Computed values

Within r2SCAN, OsIr (P-3m1, No. 164) is found to have a density of 22.46 g/cm³, an energy above competing phases of 7 meV/atom, a cohesive energy of 7.63 eV/atom and a states at Fermi level of 0.64 per eV per atom. Within r2SCAN, Co15IrPt56 (P-31m, No. 162) is found to have a density of 18.93 g/cm³, an energy above competing phases of 4 meV/atom, a cohesive energy of 5.61 eV/atom and a states at Fermi level of 0.86 per eV per atom. Ho3Ac(OH)12 (P-6, No. 174) was studied in r2SCAN, where its density equals 6.03 g/cm³ and its energy above competing phases equals 18 meV/atom. Within r²SCAN+U+rVV10, NbMo3O11 (P21/m) is found to have a density of 4.08 g/cm³ and an energy above competing phases of 49 meV/atom. LaLuSb (I4/mmm, No. 139) was studied in r2SCAN, where its density equals 7.95 g/cm³, its cohesive energy equals 4.58 eV/atom and its states at Fermi level equals 0.871 per eV per atom. Within r2SCAN, tetragonal EuTiO3 is found to have a density of 6.98 g/cm³, an energy above competing phases of -55 meV/atom and a cohesive energy of 6.54 eV/atom. In the lab, EuTiO3 (perovskite type, Pm-3m) shows a density of 6.952 g/cm³ (X-ray cell volume). TaMoB2 (Amm2, No. 38) was studied in r2SCAN, where its density equals 11.53 g/cm³, its energy above competing phases equals -5 meV/atom, its cohesive energy equals 7.20 eV/atom and its states at Fermi level equals 0.37 per eV per atom. Within r2SCAN, ZnWN2 (P63/mmc) is found to have a density of 11.71 g/cm³, an energy above competing phases of 35 meV/atom and a cohesive energy of 5.17 eV/atom. Within r2SCAN, Nb2SnB2 (Immm) is found to have a density of 7.60 g/cm³, an energy above competing phases of 111 meV/atom, a cohesive energy of 6.27 eV/atom and a states at Fermi level of 0.36 per eV per atom. Sc10C5Sb4HF (P3m1) was studied in r2SCAN, where its density equals 4.90 g/cm³, its energy above competing phases equals 17 meV/atom, its cohesive energy equals 5.44 eV/atom and its states at Fermi level equals 0.25 per eV per atom. Within r2SCAN, NbMoAl6 (Cmmm, No. 65) is found to have a density of 4.76 g/cm³, an energy above competing phases of 28 meV/atom, a cohesive energy of 4.59 eV/atom and a states at Fermi level of 0.35 per eV per atom. Ba3CaBe4(CN2)2N4 (P4/nbm) was studied in r2SCAN, where its density equals 4.24 g/cm³, its energy above competing phases equals 28 meV/atom and its cohesive energy equals 5.34 eV/atom.